First-principles data

* OH-terminated amorphous SiO2 (4.1 OH nm⁻²), reaction CoCp(CO)2 → Co(C5H5)(CO)* + CO (CoCp(CO)2 = dicarbonyl(cyclopentadienyl)cobalt) at a full inhibitor layer of bis(dimethylamino)dimethylsilane (bound by SiMe2(NMe2)2 + H* → SiC4H12N* + C2H7N; 2.1 per nm²), lateral cell area: 1.45 nm²: r2SCAN+rVV10 (remark: not checked against measurements; one patch of a glass that a learned potential made; the slab has a lower form) ΔE_rxn (separated reactants → adsorbed products) 1.44 eV, E(separated products) − E(separated reactants) 1.64 eV
* clean TiN(100) surface, reaction [C3H3N2]* + Ru(EtCp)2 → EtCp* + [C3H3N2]Ru(EtCp)* (Ru(EtCp)2 = bis(ethylcyclopentadienyl)ruthenium) at a full inhibitor layer of imidazole (bound by imidazole → C3H3N2* + ½ H2; 3.9 per nm²), A = 1.78 nm², P = 10 Pa: transition-state theory on optB88-vdW//r2SCAN+rVV10 (remark: not checked against measurements; from a constrained structure, not a true saddle; other bonds change too; with estimated vibrations) Arrhenius activation energy at 250 °C, relative to the adsorbed state 1.53 eV, common logarithm of the forward reaction rate coefficient (per second, from the adsorbed state) at 250 °C -1.3, log10 of the reverse rate constant in s⁻¹ at 250 °C 0.7, base-10 logarithm of the per-site forward rate in s⁻¹ at 250 °C, assuming no reverse reaction -5.5
* Ru (0001), bare, reaction Ru(EtCp)2 → C14H17Ru* + H* (by C-H scission; Ru(EtCp)2 = bis(ethylcyclopentadienyl)ruthenium) at a full inhibitor layer of 1,3-diisopropylimidazol-2-ylidene (bound by IiPr → C9H15N2* + ½ H2; 1.9 per nm²), less one molecule per cell,, lateral cell area: 1.57 nm²: r2SCAN+rVV10 dTS(C–H), reacting atoms 1.38 Å, dTS(H–Ru), reacting atoms 1.74 Å, dTS(C–Ru), reacting atoms 2.20 Å
* W (110), bare, reaction Hf(NMe2)4 → C8H23HfN4* + H* (by C-H scission; Hf(NMe2)4 = tetrakis(dimethylamido)hafnium) at a full inhibitor layer of benzoic acid (bound by PhCOOH → C7H5O2* + ½ H2; 2.0 per nm²), less one molecule per cell,, lateral cell area: 1.48 nm²: r2SCAN+rVV10 Bader charge of the reacting W atom at the transition state 0.27 e, Bader charge of the reacting C atom at the transition state 0.13 e, Bader charge of the reacting H atom at the transition state -0.20 e
* Mo (110), bare, reaction C7H15F3NSi* → CH2* + C6H13F3NSi* at a full inhibitor layer of (dimethylamino)dimethyl(3,3,3-trifluoropropyl)silane (bound by SiMe2(C2H4CF3)(NMe2) → SiC7H15NF3* + ½ H2; 2.0 per nm²), lateral cell area: 1.54 nm²: transition-state theory on r2SCAN+rVV10 (remark: this method missed its lab check on layers' densities and losses; the products may lie far above their lowest places; the reference surface relaxed to a lower form; with estimated vibrations) log10 of the reverse rate constant in s⁻¹ at 250 °C 6.5
* amorphous HfO2 with 6.7 OH per nm², reaction [C4H10O3Si]H* + Hf(NMe2)4 → [C4H10O3Si]Hf(NMe2)3* + HNMe2 (Hf(NMe2)4 = tetrakis(dimethylamido)hafnium) at a full inhibitor layer of butyltrihydroxysilane (bound by Si(nBu)(OH)3 + OH* → SiC4H11O3* + H2O; 4.2 per nm²), less one molecule per cell,, 1.19 nm² cell: r2SCAN+rVV10 (remark: one patch of a glass that a learned potential made; the reference layer relaxed to a lower form) Bader charge of the reacting O atom at the transition state -1.52 e, Bader charge of the reacting H atom at the transition state 0.62 e, Bader charge of the reacting Hf atom at the transition state 2.44 e, Bader charge of the reacting N atom at the transition state -1.25 e
* OH-covered wurtzite CoO(0001) (5.7 bridging OH/nm²) as a model for the native oxide on Co, reaction C4H9S* + H2 → BuSH + H* at a full inhibitor layer of butanethiol (bound by BuSH + OH* → C4H9S* + H2O; 5.7 per nm²), A = 1.40 nm², P = 10 Pa: transition-state theory on r2SCAN+rVV10 (remark: this method missed its lab check on layers' densities and losses; a higher saddle may lie on the way; an unconfirmed saddle; the reference surface relaxed to a lower form; the surface rearranged as it relaxed) log10 of the fraction of impinging molecules that react at 250 °C -14.8
* Cu (111), bare, reaction HfCp(NMe2)3 → Hf(C5H5)(NMe2)2* + NMe2* (HfCp(NMe2)3 = (cyclopentadienyl)tris(dimethylamido)hafnium) at a full inhibitor layer of isopropanol (bound by iPrOH → C3H7O* + ½ H2; 3.4 per nm²), less one molecule per cell,, lateral cell area: 1.48 nm²: optB88-vdW//r2SCAN+rVV10 (remark: not checked against measurements; the inhibitors move aside, over an unknown barrier) ΔE_rxn (separated reactants → adsorbed products) 0.88 eV
* bare Pt(111), MoCl5 adsorbed on a full inhibitor layer of butylphosphonic acid (bound by BuPO3H2 → PC4H10O3* + ½ H2; 4.8 per nm²), 1.67 nm² cell, gas at 10 Pa: transition-state theory on rev-vdW-DF2//r2SCAN+rVV10 (remark: not checked against measurements; with estimated vibrations) log10 of the equilibrium fractional coverage by the intact molecule at 400 °C, ignoring reactions -8.7
* a-TiO2 at 4.1 OH nm⁻² with surface-bound O-Mo(PhEt)(PhEt·H)* from the bis(ethylbenzene)molybdenum + O-H* step that moves H onto a PhEt ring, reaction Mo(PhEt)(PhEt·H)* + H2 → MoH(PhEt)* + PhEt·H2, A = 1.46 nm², P = 10 Pa: transition-state theory on HSE06-D3(BJ)//r2SCAN+rVV10 (remark: not checked against measurements; one patch of a glass that a learned potential made; other bonds change too; the precursor's own reaction is doubtful) Ea,des of the gaseous product at 250 °C (Arrhenius) 0.89 eV, log10 of the first-order rate constant for desorption of the gaseous product in s⁻¹ at 250 °C 10.5
* OH-terminated amorphous Al2O3 (7.2 OH nm⁻²), reaction O-H* + Si(nPr)Cl3 → O-Si(nPr)Cl2* + HCl (Si(nPr)Cl3 = trichloro(propyl)silane), A = 1.11 nm², P = 10 Pa: transition-state theory on r2SCAN+rVV10 (remark: this method missed its lab check on sticking probabilities; a lower path may exist; an adduct forms first, over the path's highest saddle; one patch of a glass that a learned potential made; other bonds change too; the slab has a lower form) log10 of the fraction of impinging molecules that react at 250 °C -1.9
* bare W-terminated WC(0001), HfCl4 adsorbed on a full inhibitor layer of aniline (bound by aniline → C6H6N* + ½ H2; 3.4 per nm²), A = 0.88 nm², P = 10 Pa: transition-state theory on optB88-vdW//r2SCAN+rVV10 (remark: not checked against measurements; the layer has a lower form; with estimated vibrations) log10 of the equilibrium fractional coverage by the intact molecule at 250 °C, ignoring reactions -4.9